Be<sub>4</sub>Ca<sub>2</sub>Pt<sub>5</sub> (Fmmm, No. 69) by r²SCAN → formation energy -0.87 eV per atom
ZrS<sub>2</sub>/Mo<sub>0.5</sub>W<sub>0.5</sub>Se<sub>2</sub> bilayer by r2SCAN+rVV10 → binding energy 15.7 meV/Å², spacing 3.41 Å, interface dipole 0.114 eV
OsTi–amorphous HfO<sub>2</sub> interface by r²SCAN (remark: a learned potential made the glass; this method failed a lab check: effective work function on HfO₂) → effective work function 3.68 eV
ZrC(100) with a TiN(100) overlayer by r2SCAN+rVV10 → work of separation 1.33 J/m², shortest distance across 2.09 Å, contact potential -1.30 eV
HfNCl/SnS<sub>2</sub> bilayer by r2SCAN+rVV10 → binding energy 12.6 meV/Å², spacing 3.37 Å, interface dipole -0.0580 eV
MgSb<sub>2</sub>O<sub>6</sub>(001) with a ZnF<sub>2</sub>(100) overlayer, lattice match 2 by r2SCAN+rVV10 → work of separation 1.74 J/m², shortest distance across 1.90 Å, interface dipole 0.752 eV
ferroelectric orthorhombic HfO<sub>2</sub>(100) on top of CuBS<sub>2</sub>(101) by r2SCAN+rVV10 with HSE06 band edges → valence offset (film less substrate) -3.30 eV, conduction offset (film less substrate) 0.00186 eV
InSb(100) with a NaI(100) overlayer, lattice match 2 by r2SCAN+rVV10 → work of separation 0.401 J/m², shortest distance across 3.17 Å, interface dipole -0.688 eV